Simulation summary

DFT (PBE) predicts that ordered NbAs₀.₈₇₅P₀.₁₂₅ [No. 1] has a mean nearest-neighbour (NN) distance of arsenic for a coordination number of 6 of 2.631 angstrom.
DFT (PBEsol) predicts that ordered Mg₃PSb₀.₅As₀.₅ [No. 12] has a mean nearest-neighbour (NN) distance of arsenic for a coordination number of 6 of 2.671 angstrom and a mean nearest-neighbour (NN) distance of antimony for a coordination number of 6 of 2.847 angstrom.
PBE+D3(BJ) predicts that ordered BiAsSe₀.₅Te₂.₅ [No. 10] has a mean nearest-neighbour (NN) distance of arsenic for a coordination number of 6 of 2.909 angstrom.